Compound & Case & Theory & Remark & Core-level O 1s binding energy (from the vacuum level of the adsorbate-free surface, calibrated to one measured line) [eV] & Core-level O 1s binding-energy shift (relative to the substrate's own line) [eV] \\
\hline
hydroxyl-covered monoclinic HfO$_{2}$($\bar{1}$11) with OH densities of 2.3 nm⁻² (terminal) and 2.3 nm⁻² (bridging) & surface O atom (bonded to 3 Hf, and to Al of the adsorbate; 1.6 Å below the adsorbate-free surface's top heavy atom) beside the adsorbed product of the step O-H* + O-AlMe(OiPr)* → (O)2Al(OiPr)* + CH4 (earlier: AlMe2(OiPr) monomer binds at O-H and loses Me as CH4), coverage 0.76 per nm² & HSE06 ΔSCF on r2SCAN+rVV10 geometries & its lab check passed, but had no case like this; the product may have lower forms & 535.37 & 0.17 \\
amorphous SiO2 with 4.1 F per nm² & surface O atom (bonded to 2 Si, and to Mo of the adsorbate; 2.0 Å below the adsorbate-free surface's top heavy atom) beside reacted Mo(NMe2)4 (inserted into a surface Si-O bond), coverage 0.69 per nm² & PBEsol ΔSCF on r2SCAN+rVV10 geometries & its lab check passed, but had no case like this; one small patch, and a learned potential made the glass; the surface is metastable, as it has a lower form; other products may be lower & 538.52 & -0.26 \\